Relaxed structures from a DFT study of Cr on Al's site in GaAlSb2 (P-4m2)

They can include metastable forms and reference structures, such as a clean host or a free molecule. Learned potentials proposed many of the starting structures, and made any amorphous part.

A periodic cell (Al11CrGa12Sb24, charge +3), relaxed in r2SCAN+rVV10 with forces of up to 0.14 eV/Å left:
48
Lattice="-4.3383 -8.6766 -6.1288 4.3383 -8.6766 6.1288 -8.6766 4.3383 6.1288" pbc="T T T"
Al -6.541 -6.507 -3.022
Cr -2.204 -6.434 -3.022
Sb -2.182 -8.523 -1.613
Sb -2.13 -4.367 -1.554
Sb -2.163 -13.009 -1.505
Sb -6.512 -8.689 -1.516
Sb -6.519 -4.315 -1.518
Ga -4.351 -8.681 -0.003
Ga -8.695 -4.373 -0.028
Ga -4.348 -4.364 -0.02
Sb -4.308 -10.85 1.499
Sb -0.003 -10.824 1.536
Sb -8.683 -6.514 1.529
Sb -4.337 -6.508 1.521
Sb -0.011 -6.507 1.538
Sb -4.372 -2.187 1.489
Sb 0.103 -15.205 1.649
Sb -8.872 -2.197 1.625
Sb -0.011 -2.154 1.553
Al -6.478 -10.823 3.033
Al -6.512 -6.524 3.047
Al -2.167 -10.825 3.067
Al -10.838 -6.501 3.063
Al -2.187 -6.521 3.067
Al -6.537 -2.2 3.052
Al -2.211 -2.18 3.055
Sb -6.51 -12.988 4.578
Sb -6.52 -8.682 4.609
Sb -2.186 -8.686 4.636
Sb 2.161 -8.661 4.635
Sb -6.499 -4.36 4.604
Sb -2.159 -4.341 4.604
Sb -6.488 -0.014 4.578
Ga -4.36 -8.666 6.12
Ga -0.008 -8.681 6.131
Ga -8.656 -8.65 6.14
Ga -4.321 -4.354 6.109
Ga -8.659 -4.332 6.102
Ga 0.006 -4.341 6.12
Ga -8.621 -0.006 6.133
Ga -4.347 -0.025 6.127
Sb 0.02 -6.508 7.63
Sb -4.306 -6.521 7.655
Sb -4.328 -2.188 7.662
Al -6.48 -6.476 9.165
Al -2.138 -6.503 9.19
Al -6.492 -2.167 9.184
Ga -4.312 -4.363 12.227

A periodic cell (Al11CrGa12Sb24, charge +3, atomic moments summing to 2.3 μB), relaxed in r2SCAN+rVV10:
48
Lattice="-4.3383 -8.6766 -6.1288 4.3383 -8.6766 6.1288 -8.6766 4.3383 6.1288" pbc="T T T"
Al -6.498 -6.506 -3.053
Cr -2.163 -6.474 -3.039
Sb -2.161 -13.014 -1.494
Sb -6.519 -8.686 -1.515
Sb -2.186 -8.669 -1.532
Sb -6.516 -4.332 -1.506
Sb -2.174 -4.315 -1.493
Ga -4.361 -8.669 -0.01
Ga -8.69 -4.354 -0.014
Ga -4.36 -4.34 -0.002
Sb 0.033 -15.195 1.547
Sb -4.336 -10.832 1.532
Sb -0.006 -10.83 1.542
Sb -8.688 -6.521 1.515
Sb -4.34 -6.504 1.535
Sb 0.003 -6.514 1.536
Sb -8.713 -2.165 1.51
Sb -4.361 -2.174 1.53
Sb -0.014 -2.176 1.534
Al -6.512 -10.846 3.037
Al -10.845 -6.52 3.044
Al -6.52 -6.51 3.034
Al -2.165 -6.512 3.044
Al -2.184 -2.176 3.045
Al -2.174 -10.842 3.059
Al 2.171 -6.507 3.065
Al -6.535 -2.176 3.053
Sb -6.508 -13.011 4.606
Sb -6.506 -8.665 4.61
Sb -2.155 -8.668 4.631
Sb 2.175 -8.668 4.636
Sb -6.504 -4.341 4.615
Sb -2.164 -4.335 4.625
Sb -6.515 -0.006 4.602
Ga -8.655 -8.67 6.125
Ga -4.337 -8.663 6.104
Ga 0.014 -8.676 6.129
Ga -8.672 -4.34 6.102
Ga -4.328 -4.343 6.114
Ga 0.007 -4.342 6.118
Ga -8.655 -0.009 6.122
Ga -4.348 -0.013 6.103
Ga -8.658 4.322 6.114
Sb -4.327 -6.502 7.659
Sb 0.016 -6.507 7.662
Sb -4.349 -2.166 7.665
Al -6.495 -6.487 9.177
Al -2.154 -6.505 9.179

A periodic cell (Al11CrGa12Sb24, charge +1, atomic moments summing to 2.2 μB), relaxed in r2SCAN+rVV10:
48
Lattice="-4.3383 -8.6766 -6.1288 4.3383 -8.6766 6.1288 -8.6766 4.3383 6.1288" pbc="T T T"
Al -6.491 -6.503 -3.048
Cr -2.158 -6.499 -2.989
Sb -2.158 -13.031 -1.507
Sb -6.51 -8.677 -1.53
Sb -2.181 -8.714 -1.541
Sb -6.524 -4.323 -1.516
Sb -2.186 -4.298 -1.526
Ga -4.335 -13.014 -0.003
Ga -4.353 -8.685 0.005
Ga -8.701 -4.353 -0.001
Ga -12.995 -4.346 0.001
Ga -4.36 -4.335 0.003
Sb -4.333 -10.853 1.522
Sb -0.001 -10.844 1.532
Sb -8.676 -6.519 1.51
Sb -4.333 -6.511 1.515
Sb -0.006 -6.513 1.518
Sb -8.742 -2.164 1.534
Sb -4.364 -2.165 1.528
Sb -0.018 -2.167 1.525
Sb 0.064 -15.18 1.56
Al -10.846 -6.546 3.034
Al -6.51 -10.838 3.056
Al -2.172 -10.834 3.071
Al -6.508 -6.502 3.052
Al -2.171 -6.502 3.064
Al -6.54 -2.177 3.074
Al -2.188 -2.172 3.068
Sb -6.51 -13.01 4.59
Sb -6.5 -8.671 4.593
Sb -2.167 -8.672 4.611
Sb 2.173 -8.657 4.631
Sb -6.504 -4.347 4.604
Sb -2.163 -4.338 4.6
Sb -6.512 0.003 4.597
Ga -8.652 -8.662 6.129
Ga -4.343 -8.656 6.119
Ga -0.003 -8.679 6.136
Ga -8.677 -4.343 6.113
Ga -4.329 -4.336 6.122
Ga -8.672 -0.002 6.12
Ga -4.342 -0.014 6.116
Sb -4.321 -6.501 7.65
Sb 0.024 -6.506 7.646
Sb -4.339 -2.173 7.645
Al -6.494 -6.466 9.173
Al -2.148 -6.509 9.188
Al -6.507 -2.168 9.178

A periodic cell (Al11CrGa12Sb24, charge -1, atomic moments summing to 3.2 μB), relaxed in r2SCAN+rVV10:
48
Lattice="-4.3383 -8.6766 -6.1288 4.3383 -8.6766 6.1288 -8.6766 4.3383 6.1288" pbc="T T T"
Al -6.508 -6.514 -3.108
Al -2.157 -10.767 -3.049
Sb -2.193 -12.986 -1.559
Sb -6.499 -8.657 -1.517
Sb -2.165 -8.61 -1.478
Sb -6.481 -4.357 -1.543
Sb -2.165 -4.397 -1.48
Ga -0.042 -13.043 -0.016
Ga -8.678 -8.657 -0.001
Ga -4.325 -8.693 0.023
Ga -0.012 -8.701 0.024
Ga -8.634 -4.313 -0.006
Ga -4.324 -4.316 0.017
Ga -0.009 -4.309 0.019
Sb -0.02 -15.188 1.503
Sb -4.351 -10.866 1.539
Sb 0.002 -10.883 1.52
Sb -8.667 -6.486 1.526
Sb -4.347 -6.504 1.532
Sb 0.014 -6.502 1.52
Sb -8.661 -2.169 1.522
Sb -4.319 -2.149 1.542
Sb 0.015 -2.137 1.536
Al -2.161 -6.494 3.05
Cr -10.855 -2.167 3.033
Al -6.507 -2.155 3.043
Al -6.514 -10.856 3.085
Al -2.163 -10.859 3.062
Al 2.161 -10.921 3.072
Al -6.505 -6.505 3.085
Al 2.166 -6.505 3.059
Al -2.152 -2.149 3.078
Sb -6.504 -13.024 4.621
Sb -6.515 -8.681 4.613
Sb -2.158 -8.669 4.572
Sb 2.162 -8.704 4.57
Sb -6.522 -4.322 4.605
Sb -2.183 -4.333 4.602
Sb -6.517 0.005 4.607
Ga -4.312 -8.71 6.114
Ga 0.004 -8.682 6.117
Ga 4.31 -8.663 6.116
Ga -4.356 -4.343 6.137
Ga -0.009 -4.341 6.123
Sb -4.35 -6.531 7.643
Sb -0.023 -6.514 7.643
Sb -4.335 -2.162 7.649
Al -2.187 -6.504 9.194

A periodic cell (Al11CrGa12Sb24, charge -3, atomic moments summing to 2.5 μB), relaxed in r2SCAN+rVV10 with forces of up to 0.11 eV/Å left:
48
Lattice="-4.3383 -8.6766 -6.1288 4.3383 -8.6766 6.1288 -8.6766 4.3383 6.1288" pbc="T T T"
Al -6.519 -6.523 -3.103
Cr -2.226 -6.489 -3.111
Al -2.176 -10.75 -3.049
Sb -2.194 -12.98 -1.578
Sb -6.452 -4.358 -1.556
Sb -6.474 -8.657 -1.503
Sb -2.149 -8.575 -1.514
Sb -2.139 -4.423 -1.486
Ga -0.032 -13.05 -0.018
Ga -4.325 -13.021 0.016
Ga -8.661 -8.653 0.013
Ga -0.008 -8.702 0.032
Ga -8.601 -4.303 0.005
Ga -4.287 -4.316 0.04
Ga 0.017 -4.295 0.038
Ga -4.275 -8.687 0.055
Sb -0.052 -15.201 1.487
Sb -4.367 -10.873 1.541
Sb -0.016 -10.897 1.509
Sb -8.685 -6.483 1.531
Sb -4.365 -6.495 1.545
Sb -0.001 -6.498 1.511
Sb -4.341 -2.137 1.541
Sb -0.012 -2.116 1.536
Sb -8.709 -2.175 1.555
Al -2.165 -6.487 3.046
Al -6.524 -2.158 3.043
Al -6.526 -10.855 3.08
Al -2.169 -10.869 3.052
Al 2.141 -10.944 3.076
Al -6.519 -6.508 3.091
Al 2.152 -6.505 3.054
Al -2.17 -2.139 3.085
Sb -2.144 -8.672 4.545
Sb 2.164 -8.714 4.548
Sb -6.485 -13.024 4.607
Sb -6.501 -8.686 4.612
Sb -6.512 -4.324 4.604
Sb -2.164 -4.331 4.598
Sb -6.501 0.006 4.597
Ga -4.281 -8.724 6.133
Ga 0.015 -8.678 6.119
Ga -4.338 -4.352 6.146
Sb -4.374 -6.536 7.647
Sb -0.039 -6.521 7.644
Sb -4.351 -2.166 7.644
Al -2.2 -6.505 9.188
Ga -4.349 -4.326 12.233

A periodic cell (Al11CrGa12Sb24, charge -3, atomic moments summing to 3.4 μB), relaxed in r2SCAN+rVV10:
48
Lattice="-4.3383 -8.6766 -6.1288 4.3383 -8.6766 6.1288 -8.6766 4.3383 6.1288" pbc="T T T"
Al -6.495 -6.515 -3.122
Cr -2.204 -6.499 -3.059
Al -2.164 -10.811 -3.018
Sb -2.201 -13.02 -1.57
Sb -6.465 -4.362 -1.553
Sb -6.475 -8.655 -1.526
Sb -2.145 -8.658 -1.532
Sb -2.143 -4.34 -1.534
Ga -0.043 -13.063 -0.01
Ga -8.658 -8.654 -0.001
Ga -4.269 -8.712 0.016
Ga -0.022 -8.721 0.018
Ga -8.612 -4.302 0.016
Ga -4.276 -4.303 -0.004
Ga -0.022 -4.267 0.016
Sb -0.006 -15.193 1.51
Sb -0.004 -10.894 1.531
Sb -8.685 -6.493 1.543
Sb -4.338 -6.5 1.515
Sb 0.002 -6.491 1.482
Sb -4.368 -10.879 1.559
Sb -8.709 -2.173 1.554
Sb -4.338 -2.151 1.557
Sb 0.017 -2.122 1.56
Al -2.147 -6.495 3.031
Al -6.528 -2.154 3.039
Al -6.523 -10.863 3.099
Al -2.163 -10.867 3.058
Al 2.14 -10.871 3.099
Al -6.496 -6.511 3.067
Al -2.154 -2.142 3.075
Sb 2.155 -8.669 4.547
Sb -6.504 -13.029 4.63
Sb -6.508 -8.677 4.61
Sb -2.149 -8.668 4.552
Sb -6.522 -4.329 4.591
Sb -2.176 -4.335 4.588
Sb -6.517 0.007 4.603
Ga -4.29 -8.721 6.14
Ga 0.015 -8.678 6.124
Ga 4.301 -8.647 6.127
Ga -0.005 -4.357 6.139
Ga -4.349 -4.349 6.137
Sb -4.382 -6.522 7.661
Sb -0.047 -6.519 7.671
Sb -4.34 -2.166 7.655
Al -2.209 -6.498 9.202
Al -6.526 -2.164 9.162

A periodic cell (Al11CrGa12Sb24, charge -2, atomic moments summing to 3.7 μB), relaxed in r2SCAN+rVV10:
48
Lattice="-4.3383 -8.6766 -6.1288 4.3383 -8.6766 6.1288 -8.6766 4.3383 6.1288" pbc="T T T"
Al -6.48 -6.515 -3.121
Al -2.159 -10.806 -3.012
Sb -2.195 -13.015 -1.555
Sb -6.49 -8.654 -1.515
Sb -2.167 -8.657 -1.514
Sb -6.467 -4.367 -1.544
Sb -2.154 -4.344 -1.524
Ga -0.046 -13.064 -0.001
Ga -8.674 -8.654 -0.002
Ga -4.299 -8.717 0.014
Ga -0.039 -8.715 0.014
Ga -8.624 -4.302 0
Ga -4.287 -4.306 -0.001
Ga -0.036 -4.267 0.012
Sb 0.02 -15.198 1.509
Sb 0.01 -10.889 1.526
Sb -8.678 -6.488 1.53
Sb -4.336 -6.507 1.51
Sb 0.01 -6.488 1.478
Sb -8.679 -2.172 1.526
Sb -4.323 -2.146 1.547
Sb -4.358 -10.878 1.553
Sb 0.029 -2.125 1.556
Al -2.149 -6.495 3.034
Al 2.15 -6.5 3.046
Al -6.52 -2.149 3.039
Al -6.521 -10.864 3.098
Al -2.158 -10.868 3.064
Al 2.15 -10.874 3.103
Al -6.499 -6.51 3.069
Cr -10.844 -2.165 3.063
Al -2.149 -2.143 3.078
Sb -6.513 -13.03 4.634
Sb -6.515 -8.677 4.614
Sb -2.158 -8.665 4.565
Sb 2.152 -8.671 4.565
Sb -6.531 -4.325 4.597
Sb -2.182 -4.335 4.597
Sb -6.525 0.008 4.612
Ga -4.308 -8.722 6.127
Ga 0 -8.676 6.12
Ga 4.292 -8.65 6.13
Ga -0.011 -4.353 6.13
Ga -4.362 -4.349 6.132
Sb -4.366 -6.528 7.647
Sb -4.337 -2.165 7.647
Sb -0.027 -6.518 7.658
Al -2.199 -6.501 9.199

A periodic cell (Al11CrGa12Sb24, atomic moments summing to 2.7 μB), relaxed in r2SCAN+rVV10:
48
Lattice="-4.3383 -8.6766 -6.1288 4.3383 -8.6766 6.1288 -8.6766 4.3383 6.1288" pbc="T T T"
Ga -4.351 -8.654 -6.104
Al -6.599 -6.501 -3.063
Sb -2.168 -8.649 -1.565
Sb -2.178 -4.37 -1.561
Sb -2.168 -13.018 -1.519
Sb -6.513 -8.673 -1.535
Sb -6.526 -4.327 -1.524
Ga -0.008 -13.027 0.025
Ga -4.331 -8.673 -0.02
Ga -8.673 -4.321 0.033
Ga -4.335 -4.344 -0.021
Sb -4.346 -10.843 1.511
Sb -0.019 -10.843 1.519
Sb -8.653 -6.516 1.523
Sb -4.339 -6.512 1.517
Sb -0.003 -6.508 1.509
Sb -4.28 -2.17 1.502
Sb 0.024 -2.168 1.51
Sb -0.078 -15.179 1.594
Sb -8.601 -2.169 1.596
Al -10.825 -6.509 3.05
Cr -10.846 -2.166 2.986
Al -6.507 -10.84 3.072
Al -2.185 -10.837 3.064
Al 2.151 -10.841 3.056
Al -6.495 -6.519 3.082
Al -2.169 -6.505 3.057
Al 2.161 -6.506 3.052
Al -6.416 -2.176 3.061
Al -2.134 -2.166 3.059
Sb -6.51 -12.994 4.635
Sb -6.502 -8.689 4.635
Sb -2.176 -8.673 4.604
Sb 2.162 -8.668 4.613
Sb -6.491 -4.342 4.605
Sb -2.168 -4.336 4.592
Sb -6.496 -0.004 4.601
Ga -0.009 -8.672 6.13
Ga -8.687 -4.339 6.1
Ga -4.329 -4.343 6.132
Ga -0.008 -4.335 6.122
Ga -8.687 -0.001 6.097
Ga -4.334 -0.009 6.129
Ga -4.326 -8.693 6.163
Sb -0.063 -6.501 7.649
Sb -4.348 -6.507 7.663
Sb -4.338 -2.175 7.655
Al -2.2 -6.493 9.224

A periodic cell (Al23CrGa24Sb48, charge +1, atomic moments summing to 2.2 μB), relaxed in r2SCAN+rVV10:
96
Lattice="8.6766 0 -12.2576 4.3383 13.0149 -6.1288 8.6766 4.3383 12.2576" pbc="T T T"
Sb 10.844 8.676 -13.788
Sb 10.841 13.009 -13.786
Sb 15.175 13.008 -13.764
Ga 8.689 4.353 -12.265
Ga 13.009 8.682 -12.267
Ga 12.989 13.013 -12.247
Sb 8.713 2.174 -10.731
Sb 8.677 6.519 -10.74
Sb 13.023 6.513 -10.733
Sb 8.672 10.849 -10.739
Sb 13.018 10.84 -10.726
Sb 17.353 15.191 -10.737
Al 6.523 2.165 -9.19
Cr 10.852 2.155 -9.168
Al 10.846 6.516 -9.208
Al 15.187 10.847 -9.188
Al 10.834 10.857 -9.192
Al 15.189 15.18 -9.191
Sb 6.502 4.338 -7.658
Sb 10.843 4.329 -7.655
Sb 6.503 8.678 -7.657
Sb 10.853 8.677 -7.651
Sb 15.191 8.676 -7.654
Sb 6.503 13.017 -7.659
Sb 15.183 13.016 -7.65
Sb 10.85 13.028 -7.643
Ga 8.657 4.339 -6.126
Ga 13.026 4.342 -6.128
Ga 8.674 8.674 -6.136
Ga 13.026 8.674 -6.131
Ga 4.342 13.001 -6.135
Ga 8.662 13.006 -6.136
Ga 13.019 13.007 -6.123
Ga 17.35 13.013 -6.13
Sb 4.335 2.173 -4.619
Sb 8.686 2.174 -4.608
Sb 4.337 6.512 -4.614
Sb 8.679 6.509 -4.601
Sb 13.014 6.518 -4.597
Sb 4.335 10.843 -4.607
Sb 8.678 10.844 -4.604
Sb 13.024 10.839 -4.599
Sb 17.354 10.85 -4.611
Sb 13 15.183 -4.611
Sb 17.338 15.18 -4.607
Al 6.499 2.166 -3.075
Al 6.496 6.501 -3.064
Al 10.848 6.495 -3.058
Al 15.196 6.502 -3.067
Al 6.503 10.834 -3.071
Al 10.852 10.834 -3.067
Al 15.198 10.839 -3.06
Al 15.17 15.183 -3.066
Al 19.512 15.18 -3.074
Sb 2.17 4.337 -1.535
Sb 6.52 4.327 -1.521
Sb 10.849 4.331 -1.518
Sb 15.178 4.344 -1.517
Sb 6.512 8.669 -1.515
Sb 10.855 8.67 -1.525
Sb 15.182 8.666 -1.517
Sb 10.844 13.009 -1.528
Sb 15.179 13.015 -1.528
Ga 8.684 4.337 0.006
Ga 13.016 4.332 0.005
Ga 4.333 4.359 -0.015
Ga 8.687 8.669 -0.003
Ga 13.021 8.679 0.004
Ga 8.688 13.012 0.004
Ga 13.017 13.015 -0.004
Ga 17.352 13.021 -0.013
Sb 4.306 2.182 1.518
Sb 8.695 6.509 1.525
Sb 13.032 6.511 1.514
Sb 8.673 10.838 1.521
Sb 13.013 10.854 1.519
Sb 13.009 15.186 1.516
Al 6.492 2.165 3.067
Al 6.521 6.509 3.06
Al 10.865 6.503 3.064
Al 10.848 10.844 3.059
Al 15.183 10.845 3.057
Al 10.85 15.184 3.064
Al 15.179 15.179 3.055
Sb 6.505 4.34 4.6
Sb 10.843 4.337 4.604
Sb 10.841 8.675 4.598
Sb 10.836 13.014 4.598
Ga 8.678 4.337 6.125
Ga 13.009 4.336 6.124
Ga 8.679 8.678 6.127
Ga 13.007 8.679 6.122
Ga 13.008 13.012 6.116
Sb 8.678 6.511 7.642
Al 10.844 6.504 9.181
Al 10.844 10.849 9.183

A periodic cell (Al23CrGa24Sb48, atomic moments summing to 2.7 μB), relaxed in r2SCAN+rVV10:
96
Lattice="8.6766 0 -12.2576 4.3383 13.0149 -6.1288 8.6766 4.3383 12.2576" pbc="T T T"
Al 10.838 6.499 -15.297
Al 10.858 10.85 -15.313
Sb 10.843 8.679 -13.771
Sb 10.841 13.023 -13.779
Sb 15.218 13.058 -13.807
Ga 8.671 8.683 -12.251
Ga 13.018 8.672 -12.258
Ga 13.036 13.029 -12.29
Ga 8.671 0.038 -12.22
Sb 13.026 10.852 -10.753
Sb 8.591 2.209 -10.679
Sb 8.66 6.51 -10.738
Sb 13.007 6.499 -10.732
Sb 8.667 10.849 -10.723
Sb 17.361 15.184 -10.743
Cr 10.851 2.163 -9.296
Al 10.83 6.488 -9.201
Al 10.855 10.839 -9.21
Al 15.191 10.845 -9.205
Al 6.501 10.86 -9.169
Al 15.187 15.18 -9.209
Sb 10.81 4.288 -7.687
Sb 10.847 8.666 -7.662
Sb 15.189 8.678 -7.658
Sb 10.865 13.007 -7.667
Sb 15.199 13.012 -7.664
Sb 6.482 4.341 -7.643
Sb 6.504 8.679 -7.645
Sb 6.506 13.031 -7.621
Ga 12.996 4.313 -6.175
Ga 4.337 0.002 -6.12
Ga 4.325 4.345 -6.112
Ga 8.664 4.34 -6.141
Ga 4.339 8.683 -6.115
Ga 8.68 8.672 -6.133
Ga 13.019 8.67 -6.141
Ga 8.705 13.014 -6.134
Ga 13.033 13.014 -6.142
Ga 17.36 13.011 -6.127
Sb 4.333 2.171 -4.597
Sb 8.676 2.169 -4.618
Sb 4.325 6.513 -4.589
Sb 8.674 6.505 -4.608
Sb 13.009 6.487 -4.637
Sb 8.689 10.842 -4.613
Sb 13.018 10.843 -4.621
Sb 17.354 10.845 -4.597
Sb 4.346 10.86 -4.597
Sb 13.078 15.182 -4.622
Sb 17.378 15.181 -4.607
Al 2.164 2.17 -3.053
Al 6.511 2.169 -3.069
Al 6.504 6.507 -3.063
Al 10.851 6.502 -3.08
Al 15.171 6.497 -3.077
Al 10.856 10.848 -3.07
Al 6.522 10.86 -3.066
Al 15.178 10.854 -3.069
Al 10.932 15.174 -3.075
Al 15.219 15.189 -3.061
Sb 2.16 4.326 -1.494
Sb 6.507 4.335 -1.518
Sb 10.854 4.334 -1.54
Sb 15.185 4.346 -1.513
Sb 6.511 8.682 -1.525
Sb 10.844 8.673 -1.54
Sb 15.16 8.674 -1.544
Sb 10.869 13.013 -1.522
Sb 15.185 13.02 -1.522
Ga 4.339 4.31 0.027
Ga 8.689 4.338 -0.012
Ga 13.011 4.336 0
Ga 8.683 8.672 -0.007
Ga 13.003 8.674 -0.005
Ga 17.315 8.676 -0.002
Ga 8.693 13.014 -0.011
Ga 13.025 13.012 0.011
Sb 8.656 6.503 1.517
Sb 12.955 6.507 1.516
Sb 8.686 10.841 1.514
Sb 13.011 10.84 1.525
Sb 13.017 15.183 1.533
Sb 4.424 2.133 1.563
Al 6.497 6.503 3.065
Al 10.809 6.508 3.071
Al 15.098 6.516 3.067
Al 10.847 10.846 3.069
Al 15.174 10.847 3.071
Al 10.847 15.191 3.072
Sb 6.516 4.327 4.595
Sb 10.843 4.34 4.613
Sb 10.839 8.677 4.612
Sb 10.85 13.018 4.609
Ga 8.674 4.336 6.138
Ga 8.674 8.678 6.136
Sb 8.673 6.507 7.657

A periodic cell (Al23CrGa24Sb48, charge -1, atomic moments summing to 3.2 μB), relaxed in r2SCAN+rVV10:
96
Lattice="8.6766 0 -12.2576 4.3383 13.0149 -6.1288 8.6766 4.3383 12.2576" pbc="T T T"
Al 10.867 10.85 -15.319
Sb 10.848 8.674 -13.779
Sb 10.866 13.032 -13.794
Sb 15.244 13.058 -13.804
Ga 13.066 13.03 -12.296
Ga 8.683 8.664 -12.247
Ga 13.014 8.66 -12.245
Sb 8.647 2.177 -10.76
Sb 13.027 10.851 -10.757
Sb 17.349 15.184 -10.752
Sb 8.684 6.489 -10.731
Sb 12.995 6.478 -10.728
Sb 8.677 10.848 -10.742
Cr 10.825 2.206 -9.226
Al 6.515 6.505 -9.19
Al 10.838 6.468 -9.156
Al 10.862 10.833 -9.219
Al 15.185 10.843 -9.197
Al 6.511 10.854 -9.188
Sb 6.518 4.332 -7.658
Sb 10.847 8.673 -7.66
Sb 15.181 8.674 -7.652
Sb 10.87 12.998 -7.691
Sb 15.195 13.015 -7.658
Sb 10.814 4.311 -7.604
Sb 6.512 8.678 -7.65
Sb 6.507 13.015 -7.642
Ga 8.714 13.015 -6.16
Ga 4.357 0.004 -6.141
Ga 4.354 4.332 -6.133
Ga 8.674 4.383 -6.103
Ga 12.977 4.366 -6.124
Ga 4.348 8.684 -6.113
Ga 8.683 8.68 -6.124
Ga 13.01 8.678 -6.129
Ga 13.021 13.026 -6.143
Ga 17.361 13.012 -6.128
Sb 4.343 2.167 -4.604
Sb 8.68 2.176 -4.622
Sb 4.337 6.502 -4.603
Sb 8.657 6.534 -4.572
Sb 13.018 6.523 -4.589
Sb 17.356 10.843 -4.601
Sb 4.351 10.869 -4.614
Sb 8.679 10.852 -4.62
Sb 13.005 10.859 -4.621
Sb 13.043 15.184 -4.601
Sb 17.374 15.184 -4.606
Al 2.172 2.165 -3.059
Al 6.521 2.168 -3.073
Al 10.846 2.168 -3.078
Al 2.172 6.494 -3.052
Al 10.843 6.519 -3.057
Al 15.182 6.516 -3.057
Al 6.518 10.876 -3.058
Al 10.84 10.856 -3.068
Al 15.17 10.859 -3.081
Al 10.856 15.172 -3.085
Al 15.207 15.184 -3.063
Al 6.494 6.513 -3.04
Sb 2.163 4.327 -1.506
Sb 6.492 4.331 -1.516
Sb 10.84 4.337 -1.531
Sb 15.164 4.324 -1.55
Sb 6.498 8.691 -1.519
Sb 10.835 8.689 -1.519
Sb 15.159 8.697 -1.542
Sb 10.856 13.016 -1.515
Sb 15.194 13.015 -1.52
Ga 4.33 4.271 0.038
Ga 8.672 4.331 -0.004
Ga 13.01 4.339 -0.006
Ga 17.32 4.373 -0.015
Ga 8.668 8.677 0.007
Ga 13.003 8.674 0.001
Ga 17.314 8.663 -0.015
Ga 8.678 12.995 0.008
Ga 13.022 13.009 0.001
Sb 4.35 2.088 1.544
Sb 8.655 6.5 1.523
Sb 12.979 6.505 1.524
Sb 8.693 10.836 1.543
Sb 13.021 10.842 1.528
Sb 13.018 15.179 1.524
Al 15.174 6.516 3.022
Al 10.831 15.171 3.047
Al 6.488 6.495 3.069
Al 10.82 6.504 3.066
Al 10.859 10.838 3.079
Sb 6.485 4.324 4.606
Sb 10.844 4.337 4.61
Sb 10.85 8.669 4.616
Sb 10.857 13.015 4.612
Ga 8.66 4.333 6.122
Ga 8.675 8.671 6.133
Sb 8.675 6.5 7.656

A periodic cell (Al23CrGa24Sb48, charge -2, atomic moments summing to 3.7 μB), relaxed in r2SCAN+rVV10:
96
Lattice="8.6766 0 -12.2576 4.3383 13.0149 -6.1288 8.6766 4.3383 12.2576" pbc="T T T"
Al 10.873 10.849 -15.314
Sb 10.849 8.674 -13.772
Sb 10.875 13.025 -13.782
Sb 15.183 13.015 -13.795
Ga 8.701 13.016 -12.269
Ga 13.067 12.972 -12.26
Ga 8.678 8.66 -12.239
Ga 13.018 8.651 -12.234
Sb 17.34 15.179 -10.771
Sb 8.679 2.171 -10.73
Sb 8.694 6.487 -10.727
Sb 12.993 6.473 -10.732
Sb 8.677 10.848 -10.734
Sb 13.007 10.818 -10.714
Cr 10.837 2.164 -9.19
Al 6.523 6.502 -9.186
Al 10.849 10.846 -9.187
Al 15.185 10.832 -9.184
Al 6.51 10.859 -9.179
Al 10.846 6.502 -9.143
Sb 6.533 4.325 -7.654
Sb 10.846 4.331 -7.666
Sb 10.858 13.018 -7.677
Sb 15.194 13.016 -7.658
Sb 6.515 8.678 -7.644
Sb 10.837 8.698 -7.643
Sb 15.178 8.667 -7.637
Sb 6.507 13.017 -7.626
Ga 4.367 4.33 -6.131
Ga 8.728 4.371 -6.134
Ga 12.963 4.376 -6.132
Ga 4.346 8.691 -6.112
Ga 8.682 8.697 -6.103
Ga 13.002 8.683 -6.114
Ga 13.017 13.032 -6.144
Ga 17.361 13.013 -6.129
Ga 8.708 13.07 -6.122
Sb 4.349 2.164 -4.6
Sb 8.687 2.165 -4.639
Sb 4.341 6.504 -4.605
Sb 8.666 6.528 -4.588
Sb 13.025 6.526 -4.578
Sb 17.357 10.845 -4.598
Sb 4.359 10.867 -4.605
Sb 8.659 10.878 -4.606
Sb 13.001 10.868 -4.613
Sb 13.044 15.187 -4.599
Sb 17.379 15.185 -4.603
Al 6.54 2.169 -3.081
Al 10.846 2.168 -3.086
Al 6.513 6.508 -3.055
Al 10.842 6.527 -3.057
Al 10.828 10.864 -3.066
Al 15.167 10.863 -3.077
Al 15.209 15.187 -3.064
Al 2.18 2.165 -3.047
Al 2.176 6.493 -3.049
Al 15.184 6.522 -3.046
Al 6.51 10.851 -3.019
Sb 15.169 4.321 -1.55
Sb 2.172 4.332 -1.502
Sb 6.524 4.337 -1.544
Sb 10.85 4.339 -1.534
Sb 6.498 8.657 -1.513
Sb 10.833 8.694 -1.513
Sb 15.173 8.706 -1.534
Sb 10.822 13.03 -1.522
Sb 15.185 13.019 -1.515
Ga 4.372 4.283 0.005
Ga 8.683 4.332 -0.008
Ga 13.016 4.341 -0.008
Ga 17.316 4.383 0.004
Ga 17.326 8.638 0.007
Ga 8.664 8.674 0.018
Ga 13.008 8.674 0.001
Ga 8.625 12.979 -0.01
Ga 12.995 13.011 -0.008
Sb 4.327 2.17 1.542
Sb 8.655 6.497 1.529
Sb 12.985 6.505 1.53
Sb 13.022 10.844 1.531
Sb 13.015 15.178 1.528
Sb 8.693 10.833 1.554
Al 6.499 2.171 3.023
Al 15.193 6.506 3.021
Al 10.816 15.175 3.037
Al 6.481 6.494 3.07
Al 10.821 6.502 3.067
Al 10.858 10.831 3.084
Sb 6.482 4.324 4.61
Sb 10.846 4.337 4.617
Sb 10.856 8.665 4.625
Sb 10.856 13.017 4.606
Ga 8.656 4.333 6.124
Ga 8.676 8.667 6.142
Sb 8.681 6.498 7.668
